Q: What does r2SCAN+rVV10 give for Ca4P2Se in Fd-3m?
A: The enthalpy of formation is -1.52 eV per atom.

Q: What does r2SCAN+rVV10 give for PdAu2Bi4 in R-3m?
A: The enthalpy of formation is -0.05 eV per atom.